{"compound": "a-SiO2 with 4.1 surface OH sites per nm²", "system": "loss peak (mostly the Si-O stretch of O bonded to Hf and Si; the lower in wavenumber of 2 such) in the infrared difference spectrum (after less before, reacting groups only, field normal to the surface, 20 cm-1 line width) of the step (O)2HfCl2* + H2O → (O)2HfCl(OH)* + HCl (earlier: HfCl4 binds at O-H and loses Cl as HCl, then the grafted group loses Cl as HCl to another O-H), 1.5 nm² cell", "method": "r²SCAN+rVV10", "remark": "not checked against measurements; one small patch, and a learned potential made the glass; the product may have lower forms", "IR band strength lost per cell, taken as that of one line with the same peak amplitude [km/mol]": 10}